Calculated properties

r²SCAN molecular dynamics predicts that a recoiling O atom in InGaZnO4 (layered, Ga/Zn-ordered structure, axes b < a < c, bonded to 1 Ga and 3 In, 182-atom cell at 0 K, kicked about 3° off [100], 62° from pointing at a bonded neighbour, on a line that passes 0.9 Å from the In atom 3.9 Å ahead, one trajectory after a recoil of 14.3 eV) has a distance between the initial and final positions of the primary knock-on atom (PKA) of 3.6 Å.

r²SCAN+rVV10 predicts that GaN(10-10), with one NH2 on each top Ga and one H on each top N, after adsorbing 6.1 HF per nm² (0.99 nm² cell) has a broken backbonds per supercell of 0.

DFT (PBEsol) predicts that the band of the symmetric N-C stretch of CH3 bonded to N (the lower in wavenumber of 2 such; one mode per cell) at the reacting site after the step Hf(NMe2)4 → Hf(NMe2)3* + NMe2* on pristine AlN(10-10) (in-plane cell area of 0.9 nm²) (remark: not checked against measurements; the product may have lower forms) has an out-of-plane IR intensity per cell of 2.3 km/mol.

DFT (PBEsol) predicts that the band of the Si-O stretch of OH bonded to Si (mixed with the bend of OH bonded to Si; motion of the slab's own bonds; 5 modes per cell) at the reacting site before the step O-H* + BCl3 → O-BCl2* + HCl on α-cristobalite SiO2(101) with 4.9 single silanols per nm² (1.6 nm² cell) has a mean bond length ⟨r⟩ of the stretching bonds of 1.641 Å.

r2SCAN meta-GGA gives a Zn atom (bonded to 5 O; 2.94 Å from the defect) at an O vacancy (charge 0; the missing O was bonded to 4 Zn; nearest metals Zn at 1.5 Å, Zn at 1.6 Å, Zn at 1.7 Å, Zn at 2.9 Å and Zn at 3.2 Å) in amorphous phase of In-Ga-Zn-O with 5:1:6 cation stoichiometry (remark: not checked against measurements; a learned potential made the glass; with the core hole its sign may differ) an initial-state Zn 1s binding energy relative to the average for zinc in the defect-free film of 0.12 eV and an initial-state contribution to the Zn 1s binding energy shift, referenced to the same atom with no defect present of 0.05 eV.

PBEsol on r²SCAN geometries gives one impact of a neutral 50 eV Ar atom on dimerized Si(100) (2×1) with a single Br chemisorbed on every dimer atom (straight down the normal, aimed 0.93 Å off the Br atom sitting 2.1 Å above the top and 0.70 Å off the Si atom at the top, slab at 0 K) (remark: not checked against measurements; one trajectory, not a mean) a lasting change in total energy on going from the undisturbed target and free incident particle to the relaxed target plus any departed particles at rest of 6.01 eV.

G0W0@ωB97X-D3(BJ)//ωB97X-D3(BJ) gives gaseous InF3(C2H4) (name: (ethylene)trifluoroindium) (remark: not checked against measurements) a binding energy of the occupied level numbered 8 from the HOMO, degenerate sets counted once of 16.8 eV, a binding energy of the occupied level numbered 9 from the HOMO, degenerate sets counted once of 18.3 eV, a binding energy of the occupied level numbered 10 from the HOMO, degenerate sets counted once of 21.5 eV, a binding energy of the occupied level numbered 11 from the HOMO, degenerate sets counted once of 25.8 eV, a binding energy of the occupied level numbered 12 from the HOMO, degenerate sets counted once of 26.9 eV and a binding energy of the occupied level numbered 13 from the HOMO, degenerate sets counted once of 34.9 eV.

harmonic transition-state theory on rev-vdW-DF2 predicts that dissociation of adsorbed cyclo[CH(SiH2)CHCHCHCH] into adsorbed cyclo[CH(SiH)CHCHCHCH] and adsorbed H on the Si/Ti-terminated C54-TiSi2(131) slab (axis convention a < b < c) (remark: this method missed its lab check on barriers; an adsorbate has partly split) has a lg(k_fwd/s⁻¹) at 200 °C of 9.1, a lg(k_fwd/s⁻¹) at 300 °C of 9.8 and a lg(k_fwd/s⁻¹) at 400 °C of 10.3.

LAK on r²SCAN geometries predicts that an In atom (neighbours O at 2.04, 2.09, 2.14, 2.23 and 2.26 Å; nearest metal Zn at 3.03 Å; 3.67 Å from the defect) at an O vacancy with one H 2.4 Å away (charge 0; as H on metal; the missing O was bonded to 2 In and 1 Zn; the metals nearest to the vacant site are In at 1.8 Å, Zn at 1.8 Å, In at 2.4 Å, In at 3.1 Å and Zn at 3.7 Å) in amorphous In-Zn-O with In:Zn = 1:2 (remark: not checked against measurements; a learned potential made the glass; the isotropic part lacks core polarization; this form is never the stable one in HSE06) has an A_iso(¹¹⁵In) of 17.4 MHz, a ¹¹⁵In A-tensor principal value (smallest by absolute value) of 15.7 MHz, a ¹¹⁵In HFCC (intermediate-magnitude principal component) of 16.4 MHz and a ¹¹⁵In hyperfine coupling tensor principal component (largest in magnitude) of 20.2 MHz.

PBEsol on r²SCAN+rVV10 geometries gives a shorted FeCAP made of (111)-oriented Pca21 HfO2 and Ru(0001) electrodes (6 cation planes thick, hcp Ru strained to fit the film, abrupt single-domain model, polarization counted from cubic fluorite, polarized from bottom to top, with one O vacancy just above cation plane 5 from the bottom (by its place in the cubic fluorite), on a site that is fourfold in the bulk, one per 45 Å², neutral cell) (remark: not checked against measurements; includes a slide or shear of the stack) a defect formation energy of the vacancy (chemical potential from O2 at 0 K, no correction applied) of 5.81 eV.

TASK on r²SCAN geometries predicts that BAs (F-43m) with 3.12% of the As atoms replaced by Ge (1.1×10²¹ cm⁻³) (without spin-orbit coupling, periodic arrangement of neutral dopant atoms, undoped bulk r2SCAN cell dimensions) (remark: not checked against measurements) has a ratio of doped to pristine band group velocity at the Fermi level, with supercell folding corrected for of 0.99, a spectral weight of the band crossing EF after unfolding of 94 %, a contribution of germanium orbitals to the band on the Fermi surface (FS) of 5.1 % and a contribution of the replaced host atom to the band at the Fermi surface before doping of 1.8 %.

rev-vdW-DF2 gives N2O adsorbed on Ir(111) precovered with 2.9 PF3 per nm² (1.03 nm² cell) a shortest adsorbate-to-substrate N–Ir bond distance of 1.99 Å, a shortest adsorbate-to-substrate O–Ir bond distance of 2.06 Å, an internal N-N bond length of the adsorbate of 1.21 Å and an intra-adsorbate N–O bond length of 1.36 Å.

DFT (PBEsol) gives tetragonal (P42/nmc) Hf0.5Zr0.5O2 (clamped to the polar phase's (011) plane at 0% biaxial strain, in its own lowest orientation, one quasi-random Hf16Zr16O64 cell) (remark: the same calculation in r2SCAN+rVV10 missed its lab check) a relative energy (polar Pca2_1 film = 0) of 55.9 meV per formula unit.

r²SCAN on r²SCAN+rVV10 geometries predicts that a Cl atom (bonded to Hf; accepting 2 H bonds from O) of intact adsorbed HfCl4 on hydroxylated monoclinic HfO2(-111) slab carrying 2.3 terminal OH groups, 2.3 bridging OH groups and 2.3 H2O molecules per square nanometer of surface (areal coverage of 0.76 per square nanometer) (remark: a bond of the surface opens) has a ground-state Bader charge of Cl of -0.67 e, a Bader charge of Cl with the core hole (hole charge included) of 0.04 e and a Bader electron gain ΔN of the adsorbate in response to core ionization (overestimates the transferred charge) of 0.17.

r2SCAN meta-GGA gives InGaZnO4 (R3m) with Nb on 4% of the Ga sites (4.9×10²⁰ cm⁻³) (crystal with Ga and Zn in separate layers, periodic array of neutral dopants, at the undoped r2SCAN lattice, site symmetry m, no spin-orbit coupling) (remark: not checked against measurements) a shift of the lowest VBM sublevel (doped − undoped) of -0.421 eV, a spectral weight carried by the lowest component of the split valence band maximum of 8 %, an energy shift upon doping of the second-lowest component of the split valence band maximum of -0.004 eV and a VBM spectral weight (second split component from the bottom) of 89 %.

r2SCAN meta-GGA gives an O atom (bonded to 2 In and 2 Zn; 3.85 Å from the defect) at interstitial H (charge +1; as a hydroxyl; nearest metals Zn at 2.2 Å, Zn at 2.5 Å, In at 2.7 Å, In at 2.8 Å and Zn at 2.8 Å) in amorphous In-Zn-O with In:Zn = 1:3 (remark: such values missed their lab check; a learned potential made the glass) a nuclear quadrupole coupling constant C_Q of ¹⁷O of -2.11 MHz and an electric-field-gradient (EFG) asymmetry η of 0.82.

r²SCAN+rVV10 on rescaled rev-vdW-DF2 geometries predicts that atomic H on the TiN(100) surface (H coverage 1.4 atoms/nm², lowest-energy site) (remark: the same calculation in rev-vdW-DF2 missed its lab check on pure metals; run without spin, though it may be magnetic) has an Ead of H with μ_H = ½ E(H2) (gas-phase molecule, Ead < 0 exothermic) of 0.14 eV.

r²SCAN-D4//ωB97X-D3(BJ) gives the gas-phase dissociative electron attachment e⁻ + MnCp(CO)(OH2) → MnCp(CO)⁻ + H2O (remark: not checked against measurements; a ground state's spin is unsure) a 0 K thermochemical threshold energy of -0.64 eV.

BEEF-vdW on rev-vdW-DF2 geometries gives an ordered monolayer of the carboxylic acid C19H38O2 (R-COOH → RCOO* + ½ H2, R = octadecyl) on Cu(110) (clean surface) (molecular coverage 4.46 nm⁻², 2 per periodic cell) (remark: not checked against measurements) a substrate work function before coating of 4.65 eV.

r²SCAN+rVV10 predicts that the etch step (*Ge)(*GeH)2Ge• + CH3F(g) → (*Ge)(*GeH)2GeF + CH3(g) (the dangling bond taking F from CH3F) on H-terminated Ge(110) (one H per surface Ge atom) (simulation cell of 1.36 nm²) has a zero-point energy term ΔZPE in the reaction barrier from the adsorbed state of -0.10 eV, a ΔZPE (separated reactants → TS) of -0.08 eV, a ΔE_ZPE of adsorption into the pre-reaction state of 0.01 eV and a zero-point contribution to ΔE_rxn from separated reactants to separated products of -0.19 eV.

ωB97X-D3(BJ) predicts that the transition state of the gas-phase insertion MoH2(EtCp)2 + SiH2 → MoH(EtCp)2(SiH3) (singlet pathway, elementary step 2 of 2) has an absolute value of the imaginary frequency of 728 1/cm and a net Hirshfeld charge on the first reactant moiety of 0.34 e.

r2SCAN meta-GGA gives polar orthorhombic (Pca21) HfO2 with Y on 9.38% of the cation sites and V on 9.38% of the cation sites (stress-free, one quasi-random Hf26Y3V3O64 cell) (remark: not checked against measurements; the polar phase is strongly distorted; the cell is held, and may deform if free) an average high-frequency dielectric constant ε∞ of 4.88.

DD-PBE0 on HSE06 geometries gives the F_i–Mg_Si complex in 4H-carborundum (4H polytype, charge 0, spin 1/2, on the quasi-cubic site of Si, about Cs symmetry, nucleus: C with 4 Si at 1.87 to 1.90 Å, 2.8 Å from the atom with the most spin, mean of 2 alike) a ¹³C isotropic hyperfine parameter a_iso of 11.7 MHz, a ¹³C anisotropic hyperfine parameter b (A∥ = a + 2b) of 5.73 MHz and a net unpaired spin inside the atomic Voronoi polyhedron of 0.049 electrons.

ωB97X-D3(BJ) predicts that the gas-phase ligand-exchange reaction Ga(C2H5)(CH3)2 + Al(CH3)3 → Ga(CH3)3 + Al(C2H5)(CH3)2 has a reacting Ga-C bond length in reactant 1 of 1.98 Å, a Mayer bond order of the first reactant's reacting gallium–carbon bond of 0.99, a Hirshfeld stockholder charge of the first reactant's gallium atom of 0.51 e, a reacting Al-C bond distance in reactant 2 of 1.96 Å, a Mayer bond order (MBO) of the reactive Al–C bond in the second reactant of 1.05 and an Al Hirshfeld charge (reactant 2) of 0.59 e.

r²SCAN + one-dimensional multiphonon theory with HSE06 coupling gives Sn_Zr in monoclinic zirconium oxide [P2_1/c, No. 14] (total magnetic moment 1 μB for q = -1 and 0 μB for q = -2) (remark: one charge is never the lowest (negative U); such values missed their lab check badly, and real capture can be far faster) a σn (direct multiphonon, 300 K, q = -1) of 4.3e-16 cm².

optB88-vdW//rev-vdW-DF2 gives NH3* → NH2* + H* on acac-precovered Mo(110) (2.3 acac/nm²) (1.75 nm² cell, acac: acetylacetonate) (remark: the same calculation in rev-vdW-DF2 missed its lab check on clean surfaces' barriers; the layer has a lower arrangement that the search missed; the clean surface's cell may differ in width) a TS energy shift, covered minus clean surface, gas-referenced of 0.24 eV.

PBEsol on HSE06 geometries predicts that the Va_Ga–As_Ga complex in gallium(III) arsenide (charge 0, spin 1/2, about C1 symmetry, nucleus: As with 3 Ga at 2.42 to 2.45 Å, 3.66 Å from the atom with the most spin) (remark: probably depends on the cell's size; rough, as it's sensitive to the k-mesh) has a CQ(⁷⁵As) of -36.8 MHz.

harmonic transition-state theory on RPBE//rev-vdW-DF2 predicts that the reaction NiCp2* + H* → Ni(Cp)* + CpH* on Al-terminated Ni2Al3(10-11) (remark: the path may rise further; only an estimate, as no saddle converged) has a log10(kf/s⁻¹) at 200 °C, per site at unit coverages of -8.1, a log10(kf/s⁻¹) at 300 °C, per site at unit coverages of -4.3, a log10(kf/s⁻¹) at 400 °C, per site at unit coverages of -1.7 and a log10 of the reverse rate constant in s⁻¹ at 300 °C, per site at unit coverages of -25.5.

r2SCAN meta-GGA predicts that tetragonal (P42/nmc) HfO2 with Y on 3.12% of the cation sites and P on 3.12% of the cation sites (stress-free, one quasi-random Hf30YPO64 cell) (remark: not checked against measurements; the tetragonal cell has distorted in this method) has a shortest pseudocubic lattice parameter of 5.072 Å, an intermediate-length cell edge in the pseudocubic setting of 5.079 Å and a largest pseudocubic lattice parameter of 5.202 Å.

PBEsol molecular dynamics gives one impact of a neutral 25 eV Kr atom on Si0.5Ge0.5(100)-(2×1), with one Cl on each dimer atom (incident along the normal, on a line that passes 0.53 Å from Cl 2.0 Å above the top and 1.22 Å from Ge at the top, slab at 0 K) (remark: not checked against measurements; one trajectory, not a mean) an exit energy of the reflected Kr of 1.53 eV and an E_out/Ein for reflected Kr of 6.1 %.

optB88-vdW//rev-vdW-DF2 predicts that the decomposition of surface-bound AlHF to surface-bound AlF and hydrogen adatom on Pt(111) (remark: the same calculation in rev-vdW-DF2 missed its lab check; the saddle is mainly another motion than the bond's breaking) has a transition-state energy relative to the adsorbed reactant of 0.08 eV.

r²SCAN+rVV10 gives polar orthorhombic (Pca21) ZrO2 with Sr on 6.25% of the cation sites and compensating vacancies on 3.12% of the O sites ((001)-oriented film at -2% epitaxial strain, biaxial, one Zr30Sr2O62 special quasirandom structure, uniform switching through the Pbcm phase, oxygen ions passing through the cation planes) a volume per cation site at the transition state of 33.33 Å³ and a calculated bandgap (at the transition state) of 3.62 eV.